r2SCAN meta-GGA predicts that SrLaCu10 in Pmmm has an electric field gradient (EFG) V_zz at strontium nuclei of 7.46 ×10²¹ V/m², a η_Q(Sr) of 0.10, an abs(C_Q) for Sr of 55.0 MHz, a max. NQR freq. (Sr) of 9.16 MHz, an electric field gradient (EFG) V_zz at lanthanum nuclei of 11.7 ×10²¹ V/m² and a η_Q(La) of 0.01.
r2SCAN+U predicts that EuCrAmZrO6 in F-43m has a Cr–O nearest-neighbor distance of 1.94 angstrom, a Zr–O nearest-neighbor distance of 2.05 angstrom, an Am–O nearest-neighbor distance of 2.82 angstrom and a Eu–O nearest-neighbor distance of 2.82 angstrom.
r2SCAN+U gives Tl4MnPu3O12 in Im-3m a cell volume per atom of 15.4 Å3/atom.
r2SCAN meta-GGA gives Sr2PaNpO8 in P2/m a hull distance of 105 meV atom⁻¹, an atomisation energy per atom of 6.35 eV per atom, a volumetric mass density of 7.55 g/cc and a formation enthalpy with spin-orbit coupling of -3.291 eV per atom.
r2SCAN meta-GGA predicts that NbPd2Al3 in P4/mmm has an elastic constant C11 of 251 GPa, an elastic constant C12 of 105 GPa, an elastic constant C13 of 147 GPa, an elastic constant C33 of 193 GPa, an elastic constant C44 of 105 GPa and an elastic constant C66 of 63.8 GPa.
r2SCAN meta-GGA gives Y2ScRh3 in Cmmm an interband part of Im ε(ω) at a photon energy of 3 eV of 7.9 and an interband part of Im ε(ω) at a photon energy of 5 eV of 10.
r2SCAN meta-GGA gives RbK3Cr2O8 in P-3m1 a calculated band-gap energy of 3.36 eV.
r2SCAN meta-GGA gives DyErAg2O4 in P-3m1 (remark: 4f levels left out) a calculated direct gap E_g^dir of 3.11 eV.
r2SCAN+rVV10 predicts that C22H18O6 in C2 has an elastic constant C46 of -0.7 GPa.
HSE06 hybrid DFT gives NaLi3Th2Se6 in C2/m a calculated direct gap E_g^dir of 2.35 eV, a calculated band gap with SOC of 2.17 eV and a calculated direct gap E_g,dir with spin-orbit coupling included of 2.34 eV.
r2SCAN meta-GGA gives Rb3LiHg2F9 in P-3m1 a cell volume per atom of 16.1 Å3/atom.
r2SCAN meta-GGA gives LaAuGe in P63mc an abs(C_Q) for Ge of 23.1 MHz and a max. NQR freq. (Ge) of 3.85 MHz.
r2SCAN meta-GGA predicts that BaCu2Al3 in Cmcm has a cell volume per atom of 19.1 Å3/atom.
r2SCAN meta-GGA gives ScNiZn4 in Pmma an interband part of Im ε(ω) at a photon energy of 0.5 eV of 103, an interband part of Im ε(ω) at a photon energy of 0.75 eV of 57, an interband part of Im ε(ω) at a photon energy of 1 eV of 39, an interband part of Im ε(ω) at a photon energy of 1.25 eV of 26, an interband part of Im ε(ω) at a photon energy of 1.5 eV of 18 and an interband part of Im ε(ω) at a photon energy of 2 eV of 17.
r2SCAN+rVV10 predicts that Na6PbI8 in Fm-3m has a modulus of rigidity (G) of 9.7 GPa, a tensile modulus of 24.3 GPa, a Poisson's ratio of 0.26, a volumetric mass density of 4.31 g/cc, a bulk modulus of 16.5 GPa and a universal anisotropy index A^U of 0.44.
r2SCAN shifted to the HSE06 gap + spin-orbit coupling predicts that C2H5BrN6PbS in P21/c has a long-wavelength refractive index of 2.00, an ε_inf of 4.01, a 589 nm refractive index of 2.08, a birefringence Δn at long wavelengths of 0.076, a Δn at 589 nm of 0.088 and an Abbe number of 17.
r2SCAN meta-GGA gives Sc6Pd5In in Immm a Sc 3d PDOS per atom integrated over occupied states of 1.7, an E_F-referenced center of mass of the occupied Sc 3d partial DOS of -2.26 eV, a Pd 4d PDOS per atom integrated over occupied states of 9.3, an E_F-referenced center of mass of the occupied Pd 4d partial DOS of -3.60 eV, an In 5s PDOS per atom integrated over occupied states of 1.3 and an E_F-referenced center of mass of the occupied In 5s partial DOS of -6.12 eV.
r2SCAN meta-GGA gives Ba2RhCuGa6 in R-3m a Rh–Ga nearest-neighbor distance of 2.45 angstrom, a Cu–Ga nearest-neighbor distance of 2.53 angstrom and a Ba–Ga nearest-neighbor distance of 3.51 angstrom.
r2SCAN meta-GGA predicts that Sr2NiCu3 in Fmmm has a Ni 3d PDOS per atom integrated over occupied states of 9.1, an E_F-referenced center of mass of the occupied Ni 3d partial DOS of -1.18 eV, a Cu 3d PDOS per atom integrated over occupied states of 9.8 and an E_F-referenced center of mass of the occupied Cu 3d partial DOS of -2.91 eV.
r2SCAN meta-GGA predicts that Ru-99 Moessbauer spectrometry of Hf2ZrRu5B2 in P4/mbm has a ⟨δ⟩ relative to Ru metal of -0.17 mm/s.
r2SCAN meta-GGA predicts that Ir-193 Moessbauer spectrometry of NiRh4Ir5 in P4/mmm has a ⟨δ⟩ relative to Ir metal of 0.47 mm/s.
r2SCAN+rVV10 predicts that Sr2GeTeSe5 in Cmc21 has a Ge–Se nearest-neighbor distance of 2.40 angstrom, a Te–Se nearest-neighbor distance of 2.58 angstrom and a Sr–Se nearest-neighbor distance of 3.18 angstrom.
r2SCAN meta-GGA predicts that CeNi2Al3 in P6/mmm has a cell volume per atom of 16.1 Å3/atom.
r2SCAN meta-GGA predicts that TlCuUS3 in Cmcm has a formation energy from the elements of -1.19 eV per atom.
r2SCAN meta-GGA predicts that TlCdF3 in R3c has an electron effective mass for density of states calculations of 1.4 mₑ, an effective density of states at the conduction band edge at 300 K of 4e+19 per cm³, a gap to the next-higher conduction band of 1.13 eV, an effective mass of a hole (m*_h) of 2.9 mₑ, a density of states effective mass of holes of 8.4 mₑ and a 300 K effective density of valence-band states N_V of 6.1e+20 per cm³.
r2SCAN meta-GGA gives K3TcO3 in Cmcm a net spin moment of 0.00 μ_B/atom.
r2SCAN+rVV10 predicts that C13H4BF10NO2S in P-1 has a C 2p PDOS per atom integrated over occupied states of 2.5, an occupied C 2p band centre relative to the VBM of -5.38 eV, a H 1s PDOS per atom integrated over occupied states of 0.6, an occupied H 1s band centre relative to the VBM of -5.70 eV, a B 2p PDOS per atom integrated over occupied states of 1.6 and an occupied B 2p band centre relative to the VBM of -4.61 eV.
r2SCAN meta-GGA gives aluminate sodalite Cd4Al6O12Te a cell volume per atom of 15.7 Å3/atom.
r2SCAN meta-GGA gives RbNaGa2H8 in R-3 an electron effective mass for density of states calculations of 2.6 mₑ, an effective density of states at the conduction band edge at 300 K of 1.1e+20 per cm³, a gap to the next-higher conduction band of 0.46 eV, an effective mass of a hole (m*_h) of 2.7 mₑ, a density of states effective mass of holes of 7.2 mₑ and a 300 K effective density of valence-band states N_V of 4.8e+20 per cm³.
r2SCAN meta-GGA gives Sr2Y2Si2O in I4/mmm an electric field gradient (EFG) V_zz at strontium nuclei of 0.58 ×10²¹ V/m², a η_Q(Sr) of 0.00, an abs(C_Q) for Sr of 4.30 MHz, a max. NQR freq. (Sr) of 0.717 MHz, an electric field gradient (EFG) V_zz at yttrium nuclei of -4.75 ×10²¹ V/m² and a η_Q(Y) of 0.39.
r2SCAN meta-GGA predicts that Na2LaSbS4 in Imma has an electron effective mass for density of states calculations of 0.83 mₑ, an effective density of states at the conduction band edge at 300 K of 1.9e+19 per cm³, a gap to the next-higher conduction band of 0.65 eV, an effective mass of a hole (m*_h) of 0.93 mₑ, a density of states effective mass of holes of 1.6 mₑ and a 300 K effective density of valence-band states N_V of 4.9e+19 per cm³.
r2SCAN meta-GGA gives W5NiIr6 in Immm an unscreened Drude plasma frequency ħω_p of 3.98 eV, an unscreened plasma energy (minimum over polarisation directions) of 3.05 eV, a LSPR quality factor −ε′/ε″ (λ = 633 nm) of 0.02, a solar absorptance at zero transmittance of 35 %, a luminous transmittance of a 10 nm thick film of 12 % and a width of the energy range where the principal components of Re ε differ in sign of 0.00 eV.